Simulation summary

formula & symmetry & case & functional & remark & result \\
\hline
baddeleyite (zirconium dioxide) & - & Mg$_{\mathrm{Zr}}$, net magnetization 1 μB (q = +1), 0 μB (q = 0) & HSE06 & the same atoms are lower as another defect; the host also self-traps holes; from an extrapolated curve; such barriers missed their lab check, and real ones can be far lower & classical capture barrier from the configuration-coordinate curves (hole capture at charge 0) 0.03 eV; Marcus capture barrier (hole capture at charge 0) 0.06 eV \\
interstitial N$_{2}$ molecule in 3:1:2 amorphous In-Ga-Zn oxide (ratio In:Ga:Zn) & - & - & DD-PBE0 & a learned potential made the glass; not checked against measurements; a lower hop is often missed; one hop doesn't show how mobile it is & standard deviation over sites beside voids of the lowest single-hop barrier (charge 0, N2 moves to another place) 0.86 eV \\
the reaction Cu(P(CH3)3)(acac)* → Cu(CH3C(O)CHC(CH2)O)(P(CH3)3)* + H* on Al-terminated θ-CuAl2(001) precovered with 1.6 acac per nm² & - & 1.83 nm² cell, acac: acetylacetonate & rev-vdW-DF2 & this method missed its lab check on clean surfaces' barriers; the surface itself rearranges & energy of the transition state less that on the clean surface, both relative to the gas -0.07 eV \\
cubic rocksalt (B1) AlN with magnesium and germanium substituting 25% and 25% of the cations, respectively & - & zero stress, one Al$_{24}$Mg$_{12}$Ge$_{12}$N$_{48}$ special quasirandom structure (SQS) & LDA & not checked against measurements & lattice constant a 4.106 Å \\
surface reaction SiHCl$_{3}$(ad) → SiCl$_{3}$(ad) + H(ad) on the Si termination of C54-TiSi$_{2}$(111) in the presence of 5.9 preadsorbed I atoms per nm² & - & 1.36 nm² surface supercell & harmonic transition-state theory on optB88-vdW//rev-vdW-DF2 & the same calculation in rev-vdW-DF2 missed its lab check on clean surfaces' barriers; the layer has a lower arrangement that the search missed; the barrier may be too high, as the path starts above the reactants' lowest state; the surface itself rearranges; the layer rearranges into a higher form than its reference, and a lower one may exist; may be too fast, as any rise to the separated fragments isn't counted & log10 of the forward rate constant in s⁻¹ (200 °C) -5.5; log10 of the forward rate constant in s⁻¹ (300 °C) -2.6; log10 of the forward rate constant in s⁻¹ (400 °C) -0.6; log10 of the reaction probability per collision from the gas (300 °C, if the layer doesn't block it) -14.4 \\
overall reaction Mo(C$_{6}$H$_{6}$)$_{2}$ (g) + 2SiH$_{4}$ (g) → MoSi$_{2}$ (s) + C$_{6}$H$_{6}$ (g) + 3C$_{2}$H$_{2}$ (g) + 4H$_{2}$ (g) & - & - & ωB97M(2) with measured sublimation enthalpies and rev-vdW-DF2's formation energy of the solid & the same calculation in ωB97M-V missed its lab check & reaction enthalpy at 298 K 3.36 eV \\
bare β-Ga2O3(010) & - & reaction Ga(SCH3)2* + CH3SH(g) → Ga(SCH3)3* + H* (on O) at a top Ga atom (originally bonded to 3 O), 1.37 nm² cell & rev-vdW-DF2//r2SCAN+rVV10 & not checked against measurements; a state may be metastable; the surface is metastable, as it has a lower form & reaction energy of the ligand's uptake -1.36 eV \\
2H-WSe2 & P63/mmc & N on Se's site next to Re on W's site, 2H polytype, at the measured lattice, charge 0, Cs symmetry, local vibrational mode: the 2nd highest of 4 & RPBE & - & harmonic wavenumber 553 cm-1 \\
low-cristobalite SiO$_{2}$(101) (single-silanol coverage: 4.9 nm⁻²) & - & band of the Si-O stretch of O bonded to Hf and Si (mixed with the Hf-O stretch of O bonded to Hf and Si; one mode per cell) at the reacting site after the step O-H* + Hf(OiPr)4 → O-Hf(OiPr)3* + iPrOH, 1.6 nm² supercell & r2SCAN+rVV10 & such values missed their lab check in r2SCAN+rVV10; the product may have lower forms & harmonic wavenumber 1064 cm-1; harmonic wavenumber with D in place of H 1052 cm-1 \\
non-crystalline In-Zn oxide of metal composition In:Zn = 2:1 & - & In atom (neighbours O at 2.10, 2.13, 2.16, 2.16, 2.22 and 2.54 Å; nearest metal In at 3.13 Å; 2.95 Å from the defect) at interstitial H (charge +1; as a hydroxyl; nearest metals In at 2.6 Å, Zn at 2.6 Å, In at 2.7 Å, In at 2.7 Å and In at 3.0 Å) & LAK ΔSCF on r2SCAN geometries & not checked against measurements; a learned potential made the glass; includes a lasting rearrangement of the glass; without the cell's charged background, about 0.2 eV higher per unit of positive charge & core-level In 3d binding-energy shift (relative to its element's mean in the defect-free film) -0.03 eV \\
CdMg$_{3}$Te$_{4}$ & P$\bar{4}$3m & Sn$_{\mathrm{Cd}}$, atomically ordered alloy & HSE06 & - & highest stable charge 2 e; lowest stable charge 0.00 e \\
a-InGaZnO (In:Ga:Zn = 1:4:1) & - & O atom (bonded to 1 Ga and 2 Zn; 2.89 Å from the defect) at an O vacancy holding two H (charge 0; as two H on metals; the missing O was bonded to 3 Ga; nearest metals Ga at 2.1 Å, Ga at 2.3 Å, Ga at 2.9 Å, Zn at 3.0 Å and Ga at 3.2 Å) & r2SCAN & not checked against measurements; a learned potential made the glass; includes a lasting rearrangement of the glass; with the core hole its sign may differ & initial-state O 1s binding-energy shift (relative to its element's mean in the defect-free film) 0.02 eV; initial-state O 1s binding-energy shift (relative to the same atom without the defect) 0.33 eV \\
cubic BAs & F-43m & Be on B's site next to Si on B's site, charge 0, atom: Si with 4 As at 2.26 to 2.29 Å, part of the defect & r2SCAN ΔSCF & such values missed their lab check; one k-point can split like atoms by about 0.3 eV; the frozen core may make Si's shifts 10 to 20% too large & core-level Si 2p binding-energy shift (relative to Si on B's site at charge +1) -0.43 eV; initial-state part of the Si 2p shift (relative to Si on B's site at charge +1) -0.43 eV; final-state (screening) part of the Si 2p shift (relative to Si on B's site at charge +1) 0.00 eV \\
Co on Zr's site in free-standing monolayer 1T-ZrSe2 & - & - & dielectric-dependent range-separated hybrid r2SCAN & depends on the cell's size; such values missed their lab check & transition level above valence band (0/-1) 0.50 eV; transition level below conduction band (0/-1) 1.32 eV; transition level relative to the vacuum level (0/-1) -5.99 eV \\
Br/Ru(10$\bar{1}$0) with 13.1 Br atoms nm⁻² adsorbed on the originally clean surface & - & removal of one surface atom as RuBr3(g), surface unit cell of 0.92 nm² & RPBE//r2SCAN+rVV10 & not checked against measurements; a rebuilt layer, which a real surface needn't reach; an upper bound; its electronic state is in doubt; r2SCAN+rVV10's magnetism here may be an artefact & removal energy (at the easiest site found, with any ligands taken from the surface) 1.37 eV \\
fluorinated m-HfO$_{2}$($\bar{1}$11), F areal density 18.3 × 10¹⁴ cm⁻² & - & ligand transfer F* + SnCl2 → Cl* + SnFCl, which hands Cl to a top Hf atom (originally bonded to 5 F and 3 O), surface unit cell of 1.31 nm² & HSE06-D3(BJ)//r2SCAN+rVV10 & r2SCAN+rVV10 missed its lab check on barriers; a lower path may exist; the barrier may be largely the molecule's release from another site; the product has a lower form; the products lie above the transition state; the saddle covers only part of the step; the starting site has a lower form; the surface is metastable, as it has a lower form & overall barrier (largest rise from any state to a later one, desorption included) 3.53 eV \\
4H-SiC & P63mc & Ga on Si's site next to P on C's site, 4H polytype, charge 0, Cs symmetry & HSE06 at r2SCAN's lattice & - & mean distance from P to 3 Si neighbours (for the defect's P) 2.126 Å \\
non-crystalline In-Zn oxide of metal composition In:Zn = 1:1 & - & Zn atom (bonded to 4 O; 3.82 Å from the defect) at an O vacancy with one H 2.3 Å away (charge -1; as H on metal; the missing O was bonded to 1 In and 3 Zn; the metals nearest to the vacant site are In at 1.9 Å, Zn at 2.0 Å, Zn at 2.2 Å, Zn at 2.2 Å and In at 3.0 Å) & r2SCAN & such values missed their lab check; a learned potential made the glass; it may ionize in a larger cell; metals trap two of the electrons, and in HSE06 such forms are almost never as stable as charge +1 & quadrupole coupling C_Q of ⁶⁷Zn -31.0 MHz; field-gradient asymmetry η 0.39 \\
low-density a-InGaZnO$_{4}$ (ρ = 5.24 g/cm³) & - & Zn atom (bonded to 4 O; 3.74 Å from the defect) at an O vacancy with one H 2.3 Å away (charge +1; as H on metal; the missing O was bonded to 1 In, 1 Ga and 1 Zn; the metals nearest to the vacant site are In at 2.1 Å, Zn at 2.4 Å, Ga at 3.3 Å, In at 3.5 Å and Zn at 3.7 Å) & r2SCAN & such values missed their lab check; a learned potential made the glass; includes a lasting rearrangement of the glass; the sign means little, as η is near 1 & quadrupole coupling C_Q of ⁶⁷Zn 18.0 MHz; field-gradient asymmetry η 0.98 \\
cobalt & Fm$\bar{3}$m & F-O complex (off-center substitutional F at the Co site, interstitial O), supercell of 108 sites, pair distance 3.79 Å, 1 shared host neighbour, F with 4 and O with 6 neighbouring Co & r2SCAN & - & shortest O-Co distance 1.91 Å \\
1T-hafnium disulfide & P$\bar{3}$m1 & Ti$_{\mathrm{i}}$ & HSE06 & - & distance from the Ti atom to its nearest neighbour, S (charge +3) 2.48 Å; distance from the Ti atom to its nearest neighbour, S (charge +2) 2.54 Å; distance from the Ti atom to its nearest neighbour, S (charge +1) 2.53 Å \\
wurtzite gallium nitride & - & (Mn$_{\mathrm{Ga}}$–V$_{\mathrm{Ga}}$) defect complex, charge +1, spin 2, about C1 symmetry, nucleus: Ga with 4 N at 1.93 to 1.94 Å, 4.53 Å from the atom with the most spin & HSE06 & a state with opposed spins is lower; the ground state is unsure; the isotropic part lacks core polarization & isotropic ⁶⁹Ga hyperfine coupling a -25.6 MHz; axial ⁶⁹Ga hyperfine coupling b (A∥ = a + 2b) -0.29 MHz \\
rutile tin dioxide & - & Pt$_{\mathrm{Sn}}$, net magnetization 1 μB (q = +1), 0 μB (q = 0) & DD-r2SCAN & such values missed their lab check & vertical emission energy if radiative (electron capture at charge +1) 1.96 eV; vertical photoionization energy (electron release from charge 0) 3.46 eV; vertical emission energy if radiative (hole capture at charge 0) 0.52 eV; vertical photoionization energy (hole release from charge +1) 2.02 eV \\
amorphous Hf2Si2O5N2 & - & reaction Si-O + HCl → Si-Cl + H-O of one molecule with one Si-O bond, at one 1.6 Å bond picked for a low transition state and for a low product, with the attacked Si bonded to 3 O and 1 N, and the leaving O to 1 Si and 1 Hf at an angle of 137° to the bond & r2SCAN+rVV10 & not checked against measurements; a learned potential made the glass; the search is unsure in glasses with a metal & energy of the molecule beside the bond before it reacts (relative to the free gas and the empty glass) 0.13 eV \\
initially clean Al(111) with 7.3 O atoms added per nm² & - & recoil ejection of AlO from the surface, AlO with its shared ligands kicked outward normal to the surface, its Al bonded to 8 surface Al and 1 surface O atoms, its O atoms making 2 bonds to surface Al, Al 0.70 Å under the uppermost atom, 0.83 nm², 0 K, one run at 11.66 eV recoil, fragment being the kicked atoms carrying any ligands that held on, minus any that split away & r2SCAN molecular dynamics & - & force pulling the departing fragment back (at 72.67 fs) 3.01 eV/Å; force pulling the departing fragment back (at 96.2 fs) -1.20 eV/Å; force pulling the departing fragment back (at 123.93 fs) 1.56 eV/Å; force pulling the departing fragment back (at 159.97 fs) 2.41 eV/Å \\
β-Si$_{3}$N$_{4}$(0001) slab capped with 6.0 NH$_{2}$/nm² and 6.0 NH/nm² & - & etch step (*N)2SnF2 + HF(g) → (*N)SnF3···*NH (HF adding across the Sn-N back bond; once the site has reacted with 1 HF; Sn in place of the reacting Si atom; the site also has a dative bond to *NH2), 1.50 nm² supercell & transition-state theory on RPBE//r2SCAN+rVV10 & r2SCAN+rVV10 missed its lab check on barriers & log10 of the rate of crossing the barrier in s⁻¹ (from the gas at 1 Torr, per free site, 250 °C) 1.3; log10 of the rate of crossing the barrier in s⁻¹ (from the gas at 1 Torr, per free site, 600 °C) 1.6; log10 of the rate constant of crossing the barrier in s⁻¹ (from the adsorbed state, 25 °C) 3.5; log10 of the rate constant of crossing the barrier in s⁻¹ (from the adsorbed state, 250 °C) 7.3; log10 of the rate constant of crossing the barrier in s⁻¹ (from the adsorbed state, 600 °C) 9.4 \\
initially clean Mo(100) with 10.1 F atoms added per nm² & - & recoil ejection of F from the surface, F knocked outward at 0° to the surface normal, no atom higher, 2 F-Mo bonds to the substrate, 0.79 nm² supercell at 0 K & PBEsol on r2SCAN geometries & the same calculation in r2SCAN missed its lab check on differences between elements' cohesive energies & frozen-atom removal energy (to take neutral F far away with every atom frozen) 5.74 eV \\
a-InGaZnO (In:Ga:Zn = 2:1:3) & - & O atom (bonded to 3 In and 1 Zn; 3.89 Å from the defect) at interstitial H (charge -1; as a hydroxyl; nearest metals Zn at 2.2 Å, In at 2.4 Å, In at 2.6 Å, Zn at 2.7 Å and Zn at 2.8 Å) & LAK on r2SCAN geometries & such values missed their lab check; a learned potential made the glass; it may ionize in a larger cell; metals trap two of the electrons, and in HSE06 such forms are almost never as stable as charge +1 & quadrupole coupling C_Q of ¹⁷O 2.27 MHz \\
aqueous scission of the silicon–nitrogen bond in Si(CH$_{3}$)(NH$_{2}$)$_{2}$-NHSiH$_{3}$ (a molecular model for SiCN) by H$_{3}$PO$_{4}$ in the presence of H$_{3}$O⁺ & - & 3 more waters included explicitly, 1 mol dm⁻³ etchant with its components already associated, proceeds associatively & r2SCAN-D4/SMD//B3LYP-D4 & this method missed its lab check; the change with temperature is unreliable; probably overstates the barrier, as another protonated group would leave first; ωB97M-V's Si-N barriers are far below those from measured etch rates & log10 of the Eyring rate per bond in s⁻¹ (80 °C, 1 mol/L of preassociated etchant) 6.5; log10 of the Eyring rate per bond in s⁻¹ (160 °C, 1 mol/L of preassociated etchant) 7.7 \\
2H-aluminum nitride & - & C$_{\mathrm{N}}$, charge +4, Cs symmetry, local vibrational mode: the only one, mainly a stretch of N-C & r2SCAN & - & share of the mode's kinetic energy (on the defect's C) 0.56; share of the mode's kinetic energy (on an N 1.29 Å from the defect's C) 0.44; angle of the motion from the c axis (for the defect's C) 31 degrees \\
gas-phase CoCl$_{2}$···SiH$_{2}$Cl$_{2}$ adduct formed prior to ligand exchange to CoHCl and SiHCl$_{3}$ & - & multiplicity = 4 & ωB97X-D3(BJ) & - & Si-Cl distance (bond that the reaction forms) 3.21 Å; Si-Cl Mayer bond order (bond that the reaction forms) 0.10 \\
the reaction HCOOH* → CHOH* + O* on Rh(111) precovered with 1.3 hfac per nm² & - & 1.57 nm² cell, hfac: hexafluoroacetylacetonate & r2SCAN+rVV10//rev-vdW-DF2 & the same calculation in rev-vdW-DF2 missed its lab check on clean surfaces' barriers; the barrier may be too high, as the path starts above the reactants' lowest state; the slab's lower magnetic state isn't used; the clean surface's value is doubtful; the clean surface's cell may differ in width & energy of the transition state less that on the clean surface, both relative to the gas -0.14 eV \\